DFT results

Compound & Space group & Functional & Result \\
\hline
TaAsO4 & C2/m & r2SCAN+rVV10 & unsigned quadrupole coupling constant (QCC) of As 216 MHz; frequency of the uppermost As NQR line 110 MHz \\
tetragonal La₂RuPdC & P4/mmm, no. 123 & r2SCAN meta-GGA & unsigned quadrupole coupling constant (QCC) of Ru 368 MHz; frequency of the uppermost Ru NQR line 110 MHz; zz component of the Pd electric-field-gradient tensor in its principal axis system 4.96 ×10²¹ V/m²; EFG asymmetry (Pd) 0.00; unsigned quadrupole coupling constant (QCC) of Pd 79.2 MHz; frequency of the uppermost Pd NQR line 23.8 MHz \\
MgCo$_6$AsP$_3$ & Amm2 & r2SCAN meta-GGA & unsigned quadrupole coupling constant (QCC) of As 62.3 MHz; frequency of the uppermost As NQR line 32.8 MHz \\
K2SrHfH8 & I-4 & r2SCAN meta-GGA & unsigned quadrupole coupling constant (QCC) of Hf 1711 MHz; frequency of the uppermost Hf NQR line 367 MHz \\
ordered MnGa$_{0.5}$Al$_{0.5}$ & P4/mmm & r2SCAN meta-GGA & unsigned quadrupole coupling constant (QCC) of Ga 9.18 MHz; frequency of the uppermost Ga NQR line 4.59 MHz; zz component of the Al electric-field-gradient tensor in its principal axis system -1.51 ×10²¹ V/m²; EFG asymmetry (Al) 0.00; unsigned quadrupole coupling constant (QCC) of Al 5.37 MHz; frequency of the uppermost Al NQR line 1.61 MHz \\
CsLiGaI3 & P21/m & r2SCAN+rVV10 & unsigned quadrupole coupling constant (QCC) of Li 0.040 MHz; frequency of the uppermost Li NQR line 0.021 MHz; zz component of the Ga electric-field-gradient tensor in its principal axis system -0.97 ×10²¹ V/m²; EFG asymmetry (Ga) 0.51; unsigned quadrupole coupling constant (QCC) of Ga 4.02 MHz; frequency of the uppermost Ga NQR line 2.09 MHz \\
BaLaZnRuO$_6$ & I$\bar{4}$ & r2SCAN meta-GGA & unsigned quadrupole coupling constant (QCC) of La 67.9 MHz; frequency of the uppermost La NQR line 14.6 MHz; zz component of the Zn electric-field-gradient tensor in its principal axis system 1.12 ×10²¹ V/m²; EFG asymmetry (Zn) 0.05; unsigned quadrupole coupling constant (QCC) of Zn 3.31 MHz; frequency of the uppermost Zn NQR line 0.992 MHz \\
TiMo & Cmmm & r2SCAN meta-GGA & unsigned quadrupole coupling constant (QCC) of Mo 5.32 MHz; frequency of the uppermost Mo NQR line 1.47 MHz \\
MnPd2Te2 & Ibam & r2SCAN meta-GGA & unsigned quadrupole coupling constant (QCC) of Pd 33.7 MHz; frequency of the uppermost Pd NQR line 10.1 MHz; zz component of the Te electric-field-gradient tensor in its principal axis system -11.3 ×10²¹ V/m²; EFG asymmetry (Te) 0.15 \\
SrTiTeO$_6$ & P312 & r2SCAN meta-GGA & unsigned quadrupole coupling constant (QCC) of O 5.61 MHz; frequency of the uppermost O NQR line 1.67 MHz \\
Mg2PdPt3Si4 & P-4m2 & r2SCAN meta-GGA & unsigned quadrupole coupling constant (QCC) of Pd 39.9 MHz; frequency of the uppermost Pd NQR line 12.0 MHz \\
ordered Ba$_{0.5}$Ca$_{0.5}$Pd$_2$Sn & P$\bar{6}$m2 & r2SCAN meta-GGA & unsigned quadrupole coupling constant (QCC) of Ca 2.53 MHz; frequency of the uppermost Ca NQR line 0.542 MHz; zz component of the Sn electric-field-gradient tensor in its principal axis system 17.0 ×10²¹ V/m²; EFG asymmetry (Sn) 0.00 \\
Hf$_2$Zn & I4/mcm & r2SCAN meta-GGA & unsigned quadrupole coupling constant (QCC) of Zn 16.5 MHz; frequency of the uppermost Zn NQR line 4.95 MHz \\
RbHgBrF$_2$ & P2$_1$/m & r2SCAN+rVV10 & unsigned quadrupole coupling constant (QCC) of Br 292 MHz; frequency of the uppermost Br NQR line 146 MHz \\
MgIn2Te4 & P-42m & r2SCAN+rVV10 & unsigned quadrupole coupling constant (QCC) of In 32.6 MHz; frequency of the uppermost In NQR line 5.42 MHz; zz component of the Te electric-field-gradient tensor in its principal axis system -32.6 ×10²¹ V/m²; EFG asymmetry (Te) 0.54 \\
CuInAl$_4$Se$_8$ & C2 & r2SCAN meta-GGA & unsigned quadrupole coupling constant (QCC) of In 39.8 MHz; frequency of the uppermost In NQR line 6.56 MHz \\